DFT results

When AlAs₂Ga₂InN₂ in Pm, monoclinic is calculated with PBEsol+D3(BJ), the average DOS within approximately ±0.2 eV of the Fermi level is 0.150 states/eV per atom.
When CInTi₂ in P6₃/mmc, hexagonal (under biaxial strain of +1.2% in the (10-10) plane) is calculated with rMS-RPBEl, the average DOS within approximately ±0.2 eV of the Fermi level is 0.302 states/eV per atom.
When SnSi3 in P-6m2 (-0.5% uniaxial strain along [0001]) is calculated with GGA-PBEsol, the average DOS within approximately ±0.2 eV of the Fermi level is 0.119 states/eV per atom, the E_strained − E_unstrained is 0.268 meV per atom and the uniaxial stress σ (positive in tension) is -0.772 GPa.
We ran r2SCAN+D3(BJ) on PdAu in C2/m and found that its average DOS within approximately ±0.2 eV of the Fermi level is 0.690 states/eV per atom and its Fermi-surface average of vF is 4.003 10⁵ m/s.
We ran HSE on Pd2CuSn2 in P-3m1 (on the lattice of Pd2AgSn2) and found that its average DOS within approximately ±0.2 eV of the Fermi level is 0.253 states/eV per atom.
When BaPdZn₂ in R3m, rhombohedral is calculated with r2SCAN+SOC, the average DOS within approximately ±0.2 eV of the Fermi level is 0.556 states/eV per atom and the Fermi-surface average of vF is 5.399 10⁵ m/s.
We ran AM05 on Ge3Pb3C2 in Cm and found that its average DOS within approximately ±0.2 eV of the Fermi level is 0.309 states/eV per atom.
We ran r²SCAN on Sc2S in P4/nmm (+1.5% biaxial strain in the (100) plane) and found that its average DOS within approximately ±0.2 eV of the Fermi level is 0.735 states/eV per atom, its E_strained − E_unstrained is 3.678 meV per atom and its half-trace of the in-plane stress tensor (compression negative) is 1.847 GPa.
When Ga2AsSb in P4/nmm (on the lattice of In2AsSb) is calculated with rMS-RPBEl, the average DOS within approximately ±0.2 eV of the Fermi level is 0.404 states/eV per atom.
We ran HSE03 on In₂SSn in R-3m, rhombohedral and found that its average DOS within approximately ±0.2 eV of the Fermi level is 0.397 states/eV per atom, its Fermi-surface average of vF is 9.274 10⁵ m/s, its elastic tensor component C11 is 54.45 GPa, its elastic tensor component C12 is 49.33 GPa, its elastic tensor component C13 is 40.27 GPa and its elastic tensor component C33 is 57.22 GPa.
We ran PBEsol+SOC on Zr2FeRh in P4/mmm and found that its average DOS within approximately ±0.2 eV of the Fermi level is 0.680 states/eV per atom, its maximum site-projected spin moment is 1.172 Bohr magnetons and its maximum absolute local orbital moment is 0.028 Bohr magnetons.
When CaCu₄Ni in P-6m2, hexagonal is calculated with r2SCAN+rVV10, the average DOS within approximately ±0.2 eV of the Fermi level is 0.346 states/eV per atom.